First-principles data

| Formula | Symmetry | Functional | Bulk modulus B [GPa] |
|---|---|---|---|
| Ba3 H5 I1 | P-6m2 | r²SCAN+rVV10 | 33 |
| Ca1 Mg1 Pd1 | Pnma | r²SCAN | 55 |
| Fe4 Mn1 Si3 | Cmcm | r²SCAN | 177 |
| EuSi (europium monosilicide) | Cmcm | r²SCAN | 54 |
| Al7 Mn1 N16 Ti8 | P-1 | r²SCAN | 269 |
| Br3 La3 Si1 | Pm-3m | r²SCAN+rVV10 | 52 |
| Cs1 Mo3 Se3 | P63/m | r²SCAN | 31 |
| Cs2 F4 Sr1 | I4/mmm | r²SCAN | 34 |